reaction Ir(acac)3(g) + 9/2 CH3CH2OH(g) → Ir(s) + 21/2 CH3CHO(g) + 3/2 C2H4(g), acac: acetylacetonate by optB88-vdW//rev-vdW-DF2 (remark: this method missed its lab check, putting depositions too far uphill) -> electronic reaction energy 5.50 eV, reaction free energy with each gas at 1 bar (200 °C) -1.10 eV, reaction free energy with each gas at 1 bar (300 °C) -2.27 eV, reaction free energy with each gas at 1 bar (400 °C) -3.44 eV